{"formula": "(101) face of α-cristobalite (SiO2) bearing 4.9 single silanols (≡Si–OH) per square nanometre", "case": "reaction O-H* + SiI4 → O-SiI3* + HI (first ligand exchange), 1.63 nm² cell", "xc": "r2SCAN+rVV10", "ε_HOMO of the product slab relative to the vacuum level after removal of any volatile product [eV]": -6.88, "lowest unoccupied energy level of the product slab with respect to vacuum, without any gaseous by-product [eV]": -2.82, "change in slab dipole per cell along the outward normal from before to after the step, once any volatile product has left [e Å]": 0.20}